DFT results

BaSrPdAg3Ga4 in I2_12_12_1 / MS0 (remark: doubtful: it includes the strain energy of another functional's geometry) / formation enthalpy: -0.45 eV atom⁻¹